Task: estimate the HSE06 result for Rh substituting for Zn (Rh_Zn) in wurtzite zinc monosulfide (1-in-18 replacement).
Answer: computed largest energy gap near the Fermi level 2.097 eV, computed HOMO-LUMO gap 2.097 eV, total spin magnetic moment of the cell 3 μB and maximum atom-resolved spin moment 1.874 μB
In the lab, undoped ZnS (2H, P63mc) shows a band gap of 3.91 eV (2 K, gap at Gamma).

Task: estimate the MACE-MPA-0 (machine-learned potential) result for Ga substituting for Be (Ga_Be) in BeZn3Se4 in I-42m, no. 121 (1-in-4 replacement).
Answer: ΔE_sub 0.72 eV

Q: What does AM05 give for BaCa3Co2Na2N2 in Fmmm, no. 69 (remark: doubtful: it includes the strain energy of another functional's geometry)?
A: The mixing energy relative to Ba2CoNaN and Ca2CoNaN in the P4/mmm structure is 31.60 meV/atom.

Q: What does SCAN+rVV10 give for a neutral Cu interstitial in KTlCl2 in P4/mmm (32-atom cell, from the pure elements) (remark: doubtful: it includes the strain energy of another functional's geometry)?
A: The formation energy E_f is 2.40 eV.